{"formula": "deposition of NiSi(s) from Ni(PF3)4(g) and 1/3 Si3H8(g), releasing 4 PF3(g) and 4/3 H2(g)", "xc": "RPBE//rev-vdW-DF2", "remark": "this method missed its lab check, putting depositions too far uphill", "electronic contribution to the reaction energy [eV]": 0.45, "reaction free energy ΔG(T = 200 °C, p_i = 1 bar for each gas) [eV]": -2.54, "reaction free energy ΔG(T = 300 °C, p_i = 1 bar for each gas) [eV]": -3.09, "reaction free energy ΔG(T = 400 °C, p_i = 1 bar for each gas) [eV]": -3.64}
{"formula": "reaction Mo(C6H6)(CO)3(g) + O3(g) → Mo(s) + C6H6(g) + 3 CO2(g)", "xc": "optB88-vdW//rev-vdW-DF2", "remark": "this method missed its lab check, putting depositions too far uphill", "electronic contribution to the reaction energy [eV]": -8.52, "reaction free energy ΔG(T = 200 °C, p_i = 1 bar for each gas) [eV]": -9.59, "reaction free energy ΔG(T = 300 °C, p_i = 1 bar for each gas) [eV]": -9.82, "reaction free energy ΔG(T = 400 °C, p_i = 1 bar for each gas) [eV]": -10.05}
{"formula": "reaction Rh(C2H4)2(acac)(g) → Rh(s) + 2 C2H4(g) + 3/2 C2H2(g) + 2 CO(g) + 2 H2(g)", "case": "acac: acetylacetonate", "xc": "optB88-vdW//rev-vdW-DF2", "remark": "this method missed its lab check, putting depositions too far uphill", "electronic contribution to the reaction energy [eV]": 6.70, "reaction free energy ΔG(T = 200 °C, p_i = 1 bar for each gas) [eV]": 1.27, "reaction free energy ΔG(T = 300 °C, p_i = 1 bar for each gas) [eV]": 0.31, "reaction free energy ΔG(T = 400 °C, p_i = 1 bar for each gas) [eV]": -0.65}
{"formula": "the reaction Ru(cod)(CO)3(g) + 2 CH3CH2OH(g) → Ru(s) + 2 CH3CHO(g) + 4 C2H4(g) + 3 CO(g)", "case": "cod: 1,5-cyclooctadiene", "xc": "rev-vdW-DF2", "remark": "this method missed its lab check, putting depositions too far uphill", "electronic contribution to the reaction energy [eV]": 5.56, "reaction free energy ΔG(T = 200 °C, p_i = 1 bar for each gas) [eV]": 0.20, "reaction free energy ΔG(T = 300 °C, p_i = 1 bar for each gas) [eV]": -0.79, "reaction free energy ΔG(T = 400 °C, p_i = 1 bar for each gas) [eV]": -1.76}
{"formula": "reaction 2 Ru(acac)3(g) + 15 H2(g) + 3 SiH4(g) → Ru2Si3(s) + 15 C2H4(g) + 12 H2O(g)", "case": "acac: acetylacetonate", "xc": "r2SCAN+rVV10//rev-vdW-DF2", "remark": "this method missed its lab check, putting depositions too far uphill", "electronic contribution to the reaction energy [eV]": -2.28, "reaction free energy ΔG(T = 200 °C, p_i = 1 bar for each gas) [eV]": -7.28, "reaction free energy ΔG(T = 300 °C, p_i = 1 bar for each gas) [eV]": -8.80, "reaction free energy ΔG(T = 400 °C, p_i = 1 bar for each gas) [eV]": -10.24}
{"formula": "reaction Ta((CH3)3CN)(N(CH3)2)3(g) + Si2H6(g) → TaSi2(s) + CH3C(CH2)CH3(g) + 2 CH3NCH2(g) + 2 HCN(g) + 13/2 H2(g)", "xc": "rev-vdW-DF2", "remark": "this method missed its lab check, putting depositions too far uphill", "electronic contribution to the reaction energy [eV]": 6.27, "reaction free energy ΔG(T = 200 °C, p_i = 1 bar for each gas) [eV]": -0.99, "reaction free energy ΔG(T = 300 °C, p_i = 1 bar for each gas) [eV]": -2.25, "reaction free energy ΔG(T = 400 °C, p_i = 1 bar for each gas) [eV]": -3.53}
{"formula": "the reaction Ir(C2H4)2(acac)(g) + 23/2 N2O(g) → Ir(s) + 2 C2H4(g) + 5 CO2(g) + 23/2 N2(g) + 7/2 H2O(g)", "case": "acac: acetylacetonate", "xc": "r2SCAN+rVV10//rev-vdW-DF2", "remark": "this method missed its lab check, putting depositions too far uphill", "electronic contribution to the reaction energy [eV]": -28.09, "reaction free energy ΔG(T = 200 °C, p_i = 1 bar for each gas) [eV]": -35.57, "reaction free energy ΔG(T = 300 °C, p_i = 1 bar for each gas) [eV]": -36.98, "reaction free energy ΔG(T = 400 °C, p_i = 1 bar for each gas) [eV]": -38.41}
{"formula": "reaction Ni(CH2CHCH2)Cp(g) + Si2H6(g) → NiSi2(s) + CpH(g) + CH3CHCH2(g) + 2 H2(g)", "xc": "rev-vdW-DF2", "remark": "this method missed its lab check, putting depositions too far uphill", "electronic contribution to the reaction energy [eV]": -2.52, "reaction free energy ΔG(T = 200 °C, p_i = 1 bar for each gas) [eV]": -3.56, "reaction free energy ΔG(T = 300 °C, p_i = 1 bar for each gas) [eV]": -3.78, "reaction free energy ΔG(T = 400 °C, p_i = 1 bar for each gas) [eV]": -4.00}
{"formula": "reaction 3 Mo(CO)6(g) + 4/3 SiH3Cl(g) → Mo3Si(s) + 1/3 SiCl4(g) + 18 CO(g) + 2 H2(g)", "xc": "optB88-vdW//rev-vdW-DF2", "remark": "this method missed its lab check, putting depositions too far uphill", "electronic contribution to the reaction energy [eV]": 13.96, "reaction free energy ΔG(T = 200 °C, p_i = 1 bar for each gas) [eV]": 2.27, "reaction free energy ΔG(T = 300 °C, p_i = 1 bar for each gas) [eV]": 0.05, "reaction free energy ΔG(T = 400 °C, p_i = 1 bar for each gas) [eV]": -2.14}
{"formula": "the reaction Co(EtCp)2(g) + 5 H2(g) → Co(s) + 7 C2H4(g)", "xc": "optB88-vdW//rev-vdW-DF2", "remark": "this method missed its lab check, putting depositions too far uphill", "electronic contribution to the reaction energy [eV]": 1.72, "reaction free energy ΔG(T = 200 °C, p_i = 1 bar for each gas) [eV]": 0.57, "reaction free energy ΔG(T = 300 °C, p_i = 1 bar for each gas) [eV]": 0.22, "reaction free energy ΔG(T = 400 °C, p_i = 1 bar for each gas) [eV]": -0.10}
{"formula": "the reaction Co(iPr-amd)2(g) + 2/3 Si3H8(g) → CoSi2(s) + 2 CH3CCH(g) + 4 CH3CN(g) + C2H4(g) + 23/3 H2(g)", "case": "iPr-amd: N,N'-diisopropylacetamidinate", "xc": "r2SCAN+rVV10//rev-vdW-DF2", "remark": "this method missed its lab check, putting depositions too far uphill", "electronic contribution to the reaction energy [eV]": 10.24, "reaction free energy ΔG(T = 200 °C, p_i = 1 bar for each gas) [eV]": -0.46, "reaction free energy ΔG(T = 300 °C, p_i = 1 bar for each gas) [eV]": -2.32, "reaction free energy ΔG(T = 400 °C, p_i = 1 bar for each gas) [eV]": -4.18}